Computed values

Calculations on monoclinic Ni4Y11Ge6 [C2/m] with r²SCAN yield a 4d-projected local density of states at the Fermi level per eV per yttrium atom of 0.58, a 3d-projected local density of states at the Fermi level per eV per nickel atom of 0.66, a 4s-projected local density of states at the Fermi level per eV per germanium atom of 0.009 and a 4p-projected local density of states at the Fermi level per eV per germanium atom of 0.30. Calculations on PuIF [P4/nmm] with r2SCAN+rVV10 yield a 6d-projected local density of states at the Fermi level per eV per plutonium atom of 0.057, a 5f-projected local density of states at the Fermi level per eV per plutonium atom of 2.02, a 5p-projected local density of states at the Fermi level per eV per iodine atom of 0.022 and a 2p-projected local density of states at the Fermi level per eV per fluorine atom of 0.010. With r²SCAN, we obtain for orthorhombic Al5Rh6Zr [Cmmm] a 4d-projected local density of states at the Fermi level per eV per zirconium atom of 0.26, a 4d-projected local density of states at the Fermi level per eV per rhodium atom of 0.34 and a 3p-projected local density of states at the Fermi level per eV per aluminum atom of 0.16. Calculations on orthorhombic Rh7Y3P2 [Cmmm] with r²SCAN yield a 4d-projected local density of states at the Fermi level per eV per yttrium atom of 0.29, a 4d-projected local density of states at the Fermi level per eV per rhodium atom of 0.55 and a 3p-projected local density of states at the Fermi level per eV per phosphorus atom of 0.23. Calculations on orthorhombic AlBaGe3 [Fmm2] with r²SCAN yield a 5d-projected local density of states at the Fermi level per eV per barium atom of 0.20, a 3p-projected local density of states at the Fermi level per eV per aluminum atom of 0.13, a 4s-projected local density of states at the Fermi level per eV per germanium atom of 0.058 and a 4p-projected local density of states at the Fermi level per eV per germanium atom of 0.30. With r²SCAN, we obtain for cubic CuRhNiSb [F-43m] a 3d-projected local density of states at the Fermi level per eV per nickel atom of 0.73, a 4d-projected local density of states at the Fermi level per eV per rhodium atom of 0.80, a 3d-projected local density of states at the Fermi level per eV per copper atom of 0.12, a 5s-projected local density of states at the Fermi level per eV per antimony atom of 0.053 and a 5p-projected local density of states at the Fermi level per eV per antimony atom of 0.42. With r²SCAN, we obtain for Y2Cu6Zn [P-3m1] a 4d-projected local density of states at the Fermi level per eV per yttrium atom of 0.95, a 3d-projected local density of states at the Fermi level per eV per copper atom of 0.10 and a 3d-projected local density of states at the Fermi level per eV per zinc atom of 0.010. With r²SCAN, we obtain for orthorhombic GaCa [Pnma] a 3d-projected local density of states at the Fermi level per eV per calcium atom of 0.43, a 4s-projected local density of states at the Fermi level per eV per gallium atom of 0.027 and a 4p-projected local density of states at the Fermi level per eV per gallium atom of 0.65. With r²SCAN, we obtain for cubic ordered Ta0.4375Nb0.5625 [Pm-3m] a 5d-projected local density of states at the Fermi level per eV per tantalum atom of 1.11 and a 4d-projected local density of states at the Fermi level per eV per niobium atom of 1.16. Calculations on cubic PbCo6Y12 [Im-3] with r²SCAN yield a 4d-projected local density of states at the Fermi level per eV per yttrium atom of 0.48, a 3d-projected local density of states at the Fermi level per eV per cobalt atom of 0.43, a 6s-projected local density of states at the Fermi level per eV per lead atom of 0.004 and a 6p-projected local density of states at the Fermi level per eV per lead atom of 0.093. With r²SCAN, we obtain for tetragonal Rh5Mo4Mg [P4/mmm] a 4d-projected local density of states at the Fermi level per eV per molybdenum atom of 0.67 and a 4d-projected local density of states at the Fermi level per eV per rhodium atom of 0.38. Calculations on rhombohedral Sc2GeTe [R3m] with r²SCAN yield a 3d-projected local density of states at the Fermi level per eV per scandium atom of 0.23, a 4s-projected local density of states at the Fermi level per eV per germanium atom of 0.001, a 4p-projected local density of states at the Fermi level per eV per germanium atom of 0.078, a 5s-projected local density of states at the Fermi level per eV per tellurium atom of 0.001 and a 5p-projected local density of states at the Fermi level per eV per tellurium atom of 0.064. With r²SCAN, we obtain for cubic TlTe2O6 [Fd-3m] a 6s-projected local density of states at the Fermi level per eV per thallium atom of 0.00, a 6p-projected local density of states at the Fermi level per eV per thallium atom of 0.003, a 5s-projected local density of states at the Fermi level per eV per tellurium atom of 0.051, a 5p-projected local density of states at the Fermi level per eV per tellurium atom of 0.009 and a 2p-projected local density of states at the Fermi level per eV per oxygen atom of 0.024. Calculations on tetragonal RhNiCaP2 [I4/mmm] with r²SCAN yield a 3d-projected local density of states at the Fermi level per eV per calcium atom of 0.12, a 3d-projected local density of states at the Fermi level per eV per nickel atom of 0.29, a 4d-projected local density of states at the Fermi level per eV per rhodium atom of 0.28 and a 3p-projected local density of states at the Fermi level per eV per phosphorus atom of 0.20. Calculations on orthorhombic Zr4GeN2 [Cmcm] with r²SCAN yield a 4d-projected local density of states at the Fermi level per eV per zirconium atom of 0.60, a 4s-projected local density of states at the Fermi level per eV per germanium atom of 0.009, a 4p-projected local density of states at the Fermi level per eV per germanium atom of 0.091 and a 2p-projected local density of states at the Fermi level per eV per nitrogen atom of 0.080. With r²SCAN, we obtain for tetragonal Ga3Ni12Mo [P4/mmm] a 4d-projected local density of states at the Fermi level per eV per molybdenum atom of 0.76, a 3d-projected local density of states at the Fermi level per eV per nickel atom of 0.46, a 4s-projected local density of states at the Fermi level per eV per gallium atom of 0.029 and a 4p-projected local density of states at the Fermi level per eV per gallium atom of 0.10.